Calculated properties

At the PBEsol level, neutral B_{Al} (site 2 of 2) in AlB₂As₂P (P3m1) (relative to the pure elements, supercell of 48 atoms) shows a defect formation energy of 0.3 eV.
At the PBE+D3(BJ) level, neutral V_{Mo} in TiMoSe₄ (P-6m2) (relative to the pure elements, supercell of 24 atoms) shows a defect formation energy of 5.3 eV.
At the MACE-MPA-0 (machine-learned potential) level, a neutral O vacancy in rutile TiO2 (P42/mnm) (48-atom cell, O-rich) shows a defect formation energy of 4.0 eV.
According to optB88-vdW, neutral V_{In} (next to 1 In and 3 Se) in ordered InSe₀.₅S₀.₅ (R3m) (relative to the pure elements, supercell of 28 atoms) (remark: doubtful: it includes the strain energy of another functional's geometry) has a defect formation energy of 2.3 eV.
At the r2SCAN+D4 level, neutral Hᵢ in ordered Cd₀.₆Zn₀.₄S (Cm) (relative to the pure elements, supercell of 30 atoms) (remark: doubtful: it includes the strain energy of another functional's geometry) shows a defect formation energy of 2.2 eV.
At the SCAN level, neutral Oᵢ in InGa₂P₃ (P3m1) (relative to the pure elements, supercell of 24 atoms) (remark: doubtful: it includes the strain energy of another functional's geometry) shows a defect formation energy of -1.7 eV.
At the LDA level, neutral V_{Si} (site 1 of 2) in Ge₂Si (P3m1) (24-atom supercell, Ge-rich conditions) (remark: doubtful: it includes the strain energy of another functional's geometry) shows a defect formation energy of 2.6 eV.
According to PBEsol, neutral V_{Y} (site 2 of 2) in ordered YTa₀.₅Nb₀.₅O₄ (C2) (relative to the pure elements, supercell of 24 atoms) has a defect formation energy of 15.1 eV.